| Compound | Space group | Theory | Theoretical smallest direct band-gap energy Eg,dir [eV] |
|---|---|---|---|
| Tl5Ce2F12 | C2/m, No. 12 | hybrid DFT (HSE06) | 0.19 |